Calculated properties

crystal  symmetry  case  theory  remark  result
zinc cadmium mercury telluride (Zn2CdHg3Te6)  Cm  (010) facet, 20.1 Å thin film  r2SCAN meta-GGA  -  electron affinity 4.26 eV
GeSb2S2Te2  R3m  2D sheet, 2L  DFT (PBE)  doubtful  ionization potential (IP) 5.12 eV
ordered Ge0.125Si0.875  P-43m  aluminum replacing silicon (AlSi) (next to 1 Ge and 3 Si), substituted fraction x = 1/28  mBJ  -  theoretical largest eigenvalue gap in the neighborhood of the Fermi level 0.927 eV; theoretical energy separation between the highest filled and lowest empty states 0.000 eV
SnGeSiN4  P21/m  -  DFT-LDA  -  average electron effective mass 0.30 m0